crystal & symmetry & method & real permittivity ε′ at 633 nm & imaginary part of the dielectric constant at a wavelength of 633 nm \\
\hline
trigonal Mg$_4$ZnIn$_7$ & P-3m1, trigonal & r2SCAN & -37 & 25 \\